Computed values

cubic diindium trioxide, complex of F in an interstitial position and a vacant In site, on the In site with 6 O neighbours at a mean 2.19 Å, net spin 2 μB at charge 0 and 1 μB at charge -1
functional: DD-r²SCAN
remark: the same atoms are lower as another defect; one charge is never the lowest (negative U); from an extrapolated curve; such values missed their lab check
Franck–Condon shift dFC in charge state -1, from the geometry of charge state 0: 1.77 eV
mean number of phonons emitted (Huang–Rhys factor) on relaxing in charge state -1 from the charge 0 geometry: 50

monoclinic HfO2 [P21/c], W on Hf's site next to a vacancy of O, on the O site with 3 Hf neighbours at a mean 2.08 Å, net spin 2 μB at charge 0 and 3 μB at charge -1, in a metastable form at charge 0
functional: r2SCAN
remark: such values missed their lab check
Franck–Condon shift dFC in charge state 0, from the geometry of charge state -1: 0.96 eV
mean number of phonons emitted (Huang–Rhys factor) on relaxing in charge state 0 from the charge -1 geometry: 23
ħω_eff, charge state q = 0, along the 0/-1 configuration coordinate: 35 meV
Franck–Condon shift dFC in charge state -1, from the geometry of charge state 0: 0.91 eV
mean number of phonons emitted (Huang–Rhys factor) on relaxing in charge state -1 from the charge 0 geometry: 21
ħω_eff, charge state q = -1, along the 0/-1 configuration coordinate: 35 meV

ZrSiO4 (zirconium(IV) silicate) [I41/amd, tetragonal], vacant Si site, net spin 1 μB at charge -3 and 0 μB at charge -4
functional: HSE06
remark: one charge is never the lowest (negative U); such values missed their lab check
Franck–Condon shift dFC in charge state -3, from the geometry of charge state -4: 1.49 eV
mean number of phonons emitted (Huang–Rhys factor) on relaxing in charge state -3 from the charge -4 geometry: 39
ħω_eff, charge state q = -3, along the -3/-4 configuration coordinate: 33 meV
Franck–Condon shift dFC in charge state -4, from the geometry of charge state -3: 1.71 eV
mean number of phonons emitted (Huang–Rhys factor) on relaxing in charge state -4 from the charge -3 geometry: 44
ħω_eff, charge state q = -4, along the -3/-4 configuration coordinate: 34 meV

Ge (germanium), complex of a S substitutional and an Al substitutional, net spin 1 μB at charge 0 and 0 μB at charge -1
functional: DD-r²SCAN
remark: it has rearranged away from the named sites; such values missed their lab check
Franck–Condon shift dFC in charge state -1, from the geometry of charge state 0: 0.19 eV

β-Si3N4 [P63/m], C on N's site next to a vacancy of N, on the N site with 3 Si neighbours at a mean 1.73 Å and the N site with 3 Si neighbours at a mean 1.74 Å, net spin 1 μB at charge +1 and 0 μB at charge 0, in a metastable form at charge +1
functional: HISS
remark: one charge is never the lowest (negative U); such values missed their lab check
Franck–Condon shift dFC in charge state +1, from the geometry of charge state 0: 1.11 eV
Franck–Condon shift dFC in charge state 0, from the geometry of charge state +1: 1.34 eV

hexagonal lanthanum sesquioxide [P-3m1, trigonal], Ni dopant on a La site, net spin 1 μB at charge -2 and 0 μB at charge -3
functional: r2SCAN
remark: it has rearranged away from the named sites; such values missed their lab check
Franck–Condon shift dFC in charge state -2, from the geometry of charge state -3: 1.20 eV
mean number of phonons emitted (Huang–Rhys factor) on relaxing in charge state -2 from the charge -3 geometry: 43
ħω_eff, charge state q = -2, along the -2/-3 configuration coordinate: 23 meV
Franck–Condon shift dFC in charge state -3, from the geometry of charge state -2: 1.27 eV
mean number of phonons emitted (Huang–Rhys factor) on relaxing in charge state -3 from the charge -2 geometry: 51
ħω_eff, charge state q = -3, along the -2/-3 configuration coordinate: 21 meV

AlN (aluminium nitride), complex of a vacant N site and a Be dopant on an Al site, net spin 1 μB at charge +1 and 0 μB at charge 0
functional: HISS
remark: such values missed their lab check
Franck–Condon shift dFC in charge state +1, from the geometry of charge state 0: 1.21 eV
mean number of phonons emitted (Huang–Rhys factor) on relaxing in charge state +1 from the charge 0 geometry: 30
ħω_eff, charge state q = +1, along the +1/0 configuration coordinate: 35 meV
Franck–Condon shift dFC in charge state 0, from the geometry of charge state +1: 1.29 eV
mean number of phonons emitted (Huang–Rhys factor) on relaxing in charge state 0 from the charge +1 geometry: 27
ħω_eff, charge state q = 0, along the +1/0 configuration coordinate: 43 meV

Si (elemental silicon), complex of a Ga substitutional and a Ga substitutional, net spin 1 μB at charge -1 and 0 μB at charge -2
functional: r2SCAN
remark: the pair isn't bound at some charges; such values missed their lab check
Franck–Condon shift dFC in charge state -1, from the geometry of charge state -2: 0.16 eV
mean number of phonons emitted (Huang–Rhys factor) on relaxing in charge state -1 from the charge -2 geometry: 6.7
ħω_eff, charge state q = -1, along the -1/-2 configuration coordinate: 23 meV
Franck–Condon shift dFC in charge state -2, from the geometry of charge state -1: 0.19 eV
mean number of phonons emitted (Huang–Rhys factor) on relaxing in charge state -2 from the charge -1 geometry: 6.6
ħω_eff, charge state q = -2, along the -1/-2 configuration coordinate: 28 meV

GaN (gallium mononitride), complex of a F dopant on a N site and an As dopant on a N site, net spin 1 μB at charge +1 and 0 μB at charge 0
functional: HISS
remark: one charge is never the lowest (negative U); such values missed their lab check
Franck–Condon shift dFC in charge state +1, from the geometry of charge state 0: 1.09 eV
mean number of phonons emitted (Huang–Rhys factor) on relaxing in charge state +1 from the charge 0 geometry: 39
ħω_eff, charge state q = +1, along the +1/0 configuration coordinate: 25 meV
Franck–Condon shift dFC in charge state 0, from the geometry of charge state +1: 1.20 eV
mean number of phonons emitted (Huang–Rhys factor) on relaxing in charge state 0 from the charge +1 geometry: 34
ħω_eff, charge state q = 0, along the +1/0 configuration coordinate: 33 meV

tetragonal SrTiO3 [I4/mcm], Cr on Ti's site, net spin 0 μB at charge +2 and 1 μB at charge +1
functional: r2SCAN
remark: the same atoms are lower as another defect; depends on the cell's size; may include a distortion of the host itself; such values missed their lab check
Franck–Condon shift dFC in charge state +2, from the geometry of charge state +1: 0.77 eV
mean number of phonons emitted (Huang–Rhys factor) on relaxing in charge state +2 from the charge +1 geometry: 19
ħω_eff, charge state q = +2, along the +2/+1 configuration coordinate: 30 meV
Franck–Condon shift dFC in charge state +1, from the geometry of charge state +2: 0.84 eV
mean number of phonons emitted (Huang–Rhys factor) on relaxing in charge state +1 from the charge +2 geometry: 22
ħω_eff, charge state q = +1, along the +2/+1 configuration coordinate: 28 meV

InP (indium monophosphide), Ta dopant on an In site, net spin 1 μB at charge +1 and 2 μB at charge 0
functional: HSE06
remark: such values missed their lab check
Franck–Condon shift dFC in charge state +1, from the geometry of charge state 0: 0.12 eV
mean number of phonons emitted (Huang–Rhys factor) on relaxing in charge state +1 from the charge 0 geometry: 5.4
ħω_eff, charge state q = +1, along the +1/0 configuration coordinate: 20 meV
Franck–Condon shift dFC in charge state 0, from the geometry of charge state +1: 0.12 eV
mean number of phonons emitted (Huang–Rhys factor) on relaxing in charge state 0 from the charge +1 geometry: 5.3
ħω_eff, charge state q = 0, along the +1/0 configuration coordinate: 21 meV

zinc-blende ZnS [F-43m], Cr on Zn's site, net spin 4 μB at charge 0 and 5 μB at charge -1
functional: DD-r²SCAN
remark: such values missed their lab check
Franck–Condon shift dFC in charge state 0, from the geometry of charge state -1: 0.27 eV
mean number of phonons emitted (Huang–Rhys factor) on relaxing in charge state 0 from the charge -1 geometry: 12
ħω_eff, charge state q = 0, along the 0/-1 configuration coordinate: 19 meV
Franck–Condon shift dFC in charge state -1, from the geometry of charge state 0: 0.29 eV
mean number of phonons emitted (Huang–Rhys factor) on relaxing in charge state -1 from the charge 0 geometry: 13
ħω_eff, charge state q = -1, along the 0/-1 configuration coordinate: 19 meV

alpha-quartz silicon(IV) oxide [P3221, trigonal], complex of a vacant O site and a C dopant on a Si site, net spin 1 μB at charge +1 and 0 μB at charge 0, in a metastable form at charge +1
functional: r2SCAN
remark: one charge is never the lowest (negative U); such values missed their lab check
Franck–Condon shift dFC in charge state 0, from the geometry of charge state +1: 2.97 eV

ZnO (zinc monoxide), P dopant on an O site, net spin 0 μB at charge +5 and 1 μB at charge +4, in a metastable form at charge +5
functional: HSE06
remark: it has rearranged away from the named sites; the same atoms are lower as another defect; one charge is never the lowest (negative U); an unsure charge correction; from an extrapolated curve; such values missed their lab check
Franck–Condon shift dFC in charge state +4, from the geometry of charge state +5: 1.02 eV
mean number of phonons emitted (Huang–Rhys factor) on relaxing in charge state +4 from the charge +5 geometry: 50

h-BN [P63/mmc], B on N's site, net spin 0 μB at charge 0 and 1 μB at charge -1
functional: DD-r²SCAN
remark: such values missed their lab check
Franck–Condon shift dFC in charge state 0, from the geometry of charge state -1: 0.42 eV
mean number of phonons emitted (Huang–Rhys factor) on relaxing in charge state 0 from the charge -1 geometry: 7.6
ħω_eff, charge state q = 0, along the 0/-1 configuration coordinate: 43 meV
Franck–Condon shift dFC in charge state -1, from the geometry of charge state 0: 0.39 eV
mean number of phonons emitted (Huang–Rhys factor) on relaxing in charge state -1 from the charge 0 geometry: 7.2
ħω_eff, charge state q = -1, along the 0/-1 configuration coordinate: 40 meV

monoclinic zirconium(IV) oxide, Cl dopant on an O site, on the O site with 3 Zr neighbours at a mean 2.09 Å, net spin 0 μB at charge +3 and 1 μB at charge +2, in a metastable form at charge +2
functional: r2SCAN
remark: it has rearranged away from the named sites; the same atoms are lower as another defect; one charge is never the lowest (negative U); one charge would lose its carrier to a band; from an extrapolated curve; such values missed their lab check
Franck–Condon shift dFC in charge state +3, from the geometry of charge state +2: 1.78 eV

CaF2 [Fm-3m], vacancy of Ca, net spin 1 μB at charge +1 and 0 μB at charge 0
functional: r2SCAN
remark: a lower electronic state was found; such values missed their lab check
Franck–Condon shift dFC in charge state 0, from the geometry of charge state +1: 2.96 eV

3C-carborundum, Au dopant on a Si site, net spin 3 μB at charge 0 and 2 μB at charge -1
functional: HISS
remark: the spin is unsure; such values missed their lab check
Franck–Condon shift dFC in charge state 0, from the geometry of charge state -1: 0.27 eV
mean number of phonons emitted (Huang–Rhys factor) on relaxing in charge state 0 from the charge -1 geometry: 5.6
ħω_eff, charge state q = 0, along the 0/-1 configuration coordinate: 39 meV
Franck–Condon shift dFC in charge state -1, from the geometry of charge state 0: 0.27 eV
mean number of phonons emitted (Huang–Rhys factor) on relaxing in charge state -1 from the charge 0 geometry: 5.5
ħω_eff, charge state q = -1, along the 0/-1 configuration coordinate: 40 meV

HfZrO4 (hafnium zirconate) [Pc, monoclinic], Y dopant on a Zr site, net spin 1 μB at charge 0 and 0 μB at charge -1
functional: HISS
remark: the same atoms are lower as another defect; such values missed their lab check
Franck–Condon shift dFC in charge state 0, from the geometry of charge state -1: 1.26 eV
mean number of phonons emitted (Huang–Rhys factor) on relaxing in charge state 0 from the charge -1 geometry: 38
ħω_eff, charge state q = 0, along the 0/-1 configuration coordinate: 28 meV
Franck–Condon shift dFC in charge state -1, from the geometry of charge state 0: 1.43 eV
mean number of phonons emitted (Huang–Rhys factor) on relaxing in charge state -1 from the charge 0 geometry: 41
ħω_eff, charge state q = -1, along the 0/-1 configuration coordinate: 30 meV

β-gallium sesquioxide, complex of H in an interstitial position and a Li dopant on a Ga site, on the Ga site with 4 O neighbours at a mean 1.84 Å, net spin 1 μB at charge 0 and 0 μB at charge -1
functional: HSE06
remark: such values missed their lab check
Franck–Condon shift dFC in charge state 0, from the geometry of charge state -1: 1.03 eV
mean number of phonons emitted (Huang–Rhys factor) on relaxing in charge state 0 from the charge -1 geometry: 24
ħω_eff, charge state q = 0, along the 0/-1 configuration coordinate: 37 meV
Franck–Condon shift dFC in charge state -1, from the geometry of charge state 0: 1.37 eV
mean number of phonons emitted (Huang–Rhys factor) on relaxing in charge state -1 from the charge 0 geometry: 29
ħω_eff, charge state q = -1, along the 0/-1 configuration coordinate: 42 meV

MgO [Fm-3m], Re on Mg's site, net spin 3 μB at charge +2 and 2 μB at charge +1
functional: HISS
remark: such values missed their lab check
Franck–Condon shift dFC in charge state +2, from the geometry of charge state +1: 1.29 eV
mean number of phonons emitted (Huang–Rhys factor) on relaxing in charge state +2 from the charge +1 geometry: 15
ħω_eff, charge state q = +2, along the +2/+1 configuration coordinate: 81 meV
Franck–Condon shift dFC in charge state +1, from the geometry of charge state +2: 1.28 eV
mean number of phonons emitted (Huang–Rhys factor) on relaxing in charge state +1 from the charge +2 geometry: 16
ħω_eff, charge state q = +1, along the +2/+1 configuration coordinate: 79 meV

zinc-blende GaAs [F-43m], C on As's site next to a vacancy of Ga, net spin 2 μB at charge -2 and 1 μB at charge -3
functional: HSE06
remark: the pair isn't bound at some charges; such values missed their lab check
Franck–Condon shift dFC in charge state -2, from the geometry of charge state -3: 0.14 eV
mean number of phonons emitted (Huang–Rhys factor) on relaxing in charge state -2 from the charge -3 geometry: 11
ħω_eff, charge state q = -2, along the -2/-3 configuration coordinate: 11 meV
Franck–Condon shift dFC in charge state -3, from the geometry of charge state -2: 0.23 eV
mean number of phonons emitted (Huang–Rhys factor) on relaxing in charge state -3 from the charge -2 geometry: 16
ħω_eff, charge state q = -3, along the -2/-3 configuration coordinate: 13 meV

C [Fd-3m], Ag on C's site, net spin 3 μB at charge 0 and 2 μB at charge -1
functional: DD-r²SCAN
remark: the spin is unsure; such values missed their lab check
Franck–Condon shift dFC in charge state 0, from the geometry of charge state -1: 0.15 eV
mean number of phonons emitted (Huang–Rhys factor) on relaxing in charge state 0 from the charge -1 geometry: 3.9
ħω_eff, charge state q = 0, along the 0/-1 configuration coordinate: 38 meV
Franck–Condon shift dFC in charge state -1, from the geometry of charge state 0: 0.13 eV
mean number of phonons emitted (Huang–Rhys factor) on relaxing in charge state -1 from the charge 0 geometry: 3.5
ħω_eff, charge state q = -1, along the 0/-1 configuration coordinate: 36 meV

rutile titanium(IV) oxide, Re dopant on a Ti site, net spin 3 μB at charge 0 and 4 μB at charge -1
functional: HISS
remark: the spin is unsure; depends on the cell's size; from an extrapolated curve; such values missed their lab check
Franck–Condon shift dFC in charge state -1, from the geometry of charge state 0: 1.05 eV
mean number of phonons emitted (Huang–Rhys factor) on relaxing in charge state -1 from the charge 0 geometry: 16